orthorhombic TlIn$_{3}$S$_{3}$ (space group Pnnm) | r²SCAN+rVV10 | magnetic moment per atom 0.00 Bohr magnetons per atom
hexagonal SrPtSb (space group P-6m2) | r2SCAN | width of the transparency window above the lowest plasmon 0.00 eV | hyperbolic bandwidth 0.00 eV | CIELAB chroma C*$_{ab}$ 11 | lightness L* 71 | a* 11 | CIE b* 2
cubic Li$_{4}$In$_{3}$AlSi$_{4}$ (space group P-43m) | G0W0 with spin-orbit coupling | calculated band gap 0.76 eV
CuAu-I ordered In$_{0.5}$Ga$_{0.5}$As (space group P-4m2) | r2SCAN | heat of formation -0.40 eV per atom
trigonal Pb$_{2}$ZnCoGe$_{2}$O$_{8}$ (space group P3) | r²SCAN+U (remark: the magnetic order is undecided) | magnetic moment per atom 0.21 Bohr magnetons per atom
CaCo5O10 (space group C2/c) | r²SCAN+U | energy advantage of parallel spin alignment over the best alternative arrangement -16 meV per magnetic atom
orthorhombic ordered RbBr$_{0.5}$Cl$_{2.5}$ (space group Pmn2$_{1}$) | r²SCAN+rVV10 | density ρ 3.01 g/cm3 | energy above the convex hull of competing phases -7 meV/atom | crystal binding energy relative to isolated atoms 2.51 eV per atom
orthorhombic Nb$_{5}$B$_{4}$N$_{2}$ (space group Immm) | r2SCAN | bulk modulus K 301 GPa
rhombohedral Bi$_{2}$Sb$_{2}$Te$_{3}$ (space group R-3m) | r²SCAN+D4 | average volume per atom 33.9 Å³ per atom
YZrNbB6 (space group P6mm), (11-26) surface | r2SCAN | surface energy σ 2.70 J/m^2
tetragonal BaAc$_{3}$Co$_{3}$NiC$_{8}$ (space group P4$_{1}$) | r²SCAN+rVV10 | heat of formation -0.16 eV per atom
SnGeTeSe (space group P21/m), temperature: 900, bands: hse06, doping: 19 | Boltzmann transport at a constant relaxation time (r²SCAN's bands fitted to HSE06's, with spin-orbit coupling) | CRTA Seebeck coefficient α at 900 K for 10¹⁹ cm⁻³ electron doping -420 uV/K | m*$_{cond}$ (10¹⁹ electrons/cm³, 900 K) 0.28 m_0 | N$_{v}$*K* (n-type, 10¹⁹ cm⁻³, 900 K) 11.2 | power factor S²σ at optimal electron doping at 900 K for a relaxation time of 10 fs 123.2 μW/(cm K²) | n-type PF_max (best axis, 900 K, τ = 10 fs) 257.5 μW/(cm K²) | n-type power factor anisotropy at 900 K (best-axis peak over worst-axis value at the same doping) 5.1